{"compound": "RhNiF6", "space_group": "No. 148", "method": "LDA", "N(E) within ~0.2 eV of EF [states/eV per atom]": 0.821, "spin polarization ratio near the Fermi energy [%]": -49.62, "largest on-site spin moment [μ_B]": 1.677}